DFT results

crystal; system; theory; remark; E_initial w.r.t. isolated dangling bond (q = 0) + H2(g) + hole at the GaN VB edge [eV]
threefold-coordinated N with a dangling bond (bonded to three Ga) near the Al2SiO5/GaN(0001) interface; 1.1 Å into the GaN from interface 2, the N face, (000-1), of GaN against Al2SiO5, total charge +1, reaction: among the atoms of N-H + H on an anion, a step that breaks N-H and O-H and forms N-H and O-H; hybrid DFT (HSE06); "one path at one site in one model; the reactants have a lower arrangement; not checked against measurements"; -4.35